Crystal	Symmetry	Functional	Remark	Result
ordered AgGaS0.5Te1.5	C2	PBEsol	-	hole mass (harmonic mean over directions) 0.128 m_e; shear modulus (Hill average) 18.44 GPa; Young's modulus (Hill average) 49.52 GPa; Poisson's ratio (Hill average) 0.343; longitudinal speed of sound in a polycrystal 3.630 km/s
CsRbHgGeSe4	I222	SCAN+rVV10	-	hole mass (harmonic mean over directions) 0.667 m_e; energy of mixing from Rb2HgGeSe4 and Cs2HgGeSe4 in the I-42m structure 2.573 meV/atom
In3GaS4	R3m	r2SCAN+D3(BJ)	-	hole mass (harmonic mean over directions) 0.386 m_e
TlNa2CuO2	I4mm	TASK	-	hole mass (harmonic mean over directions) 0.438 m_e
Ra2MgSeO6	Fm-3m	HSE06	doubtful	hole mass (harmonic mean over directions) 3.469 m_e
Na2HgTe2	I4/mmm	r2SCAN+D3(BJ)	doubtful	hole mass (harmonic mean over directions) 0.732 m_e
SnSi5	I-4m2	GLLB-SC	-	hole mass (harmonic mean over directions) 0.204 m_e
SnPt3S8	P-3m1	MVS	-	hole mass (harmonic mean over directions) 1.925 m_e
Lu3ScS3O4	Amm2	PBEsol	-	hole mass (harmonic mean over directions) 0.760 m_e; shear modulus (Hill average) 56.03 GPa; Young's modulus (Hill average) 143.9 GPa; highest zone-centre vibration of the computed cell 573.8 cm⁻¹; energy of mixing from Lu4S3O4 and Sc4S3O4 in the Amm2 structure -4.821 meV/atom; Poisson's ratio (Hill average) 0.284
Rb4TlF5	I4	PBEsol	-	hole mass (harmonic mean over directions) 1.561 m_e; shear modulus (Hill average) 13.54 GPa; Young's modulus (Hill average) 35.10 GPa; elastic constant C11 54.61 GPa; elastic constant C12 18.69 GPa
Al3NP2	Imm2	HLE17	-	hole mass (harmonic mean over directions) 0.594 m_e
Al2Ga2GeAs2Se	C2	PBEsol	-	hole mass (harmonic mean over directions) 0.211 m_e; shear modulus (Hill average) 35.86 GPa; Young's modulus (Hill average) 90.62 GPa; highest zone-centre vibration of the computed cell 371.1 cm⁻¹; energy of mixing from Ga4GeAs2Se and Al4GeAs2Se in the I-42m structure 1.132 meV/atom; Poisson's ratio (Hill average) 0.264
Sr2CaMgO4	I-4m2	SG4	-	hole mass (harmonic mean over directions) 1.077 m_e; highest zone-centre vibration of the computed cell 419.2 cm⁻¹
Fr2AgAsCl6	Fm-3m	PBEsol	-	hole mass (harmonic mean over directions) 0.381 m_e; shear modulus (Hill average) 12.85 GPa; Young's modulus (Hill average) 34.10 GPa; elastic constant C11 49.84 GPa; elastic constant C12 24.39 GPa
MgPbF6	Fm-3m	MS0	doubtful	hole mass (harmonic mean over directions) 3.053 m_e
AgMnInS3	P1	r2SCAN	doubtful	hole mass (harmonic mean over directions) 1.335 m_e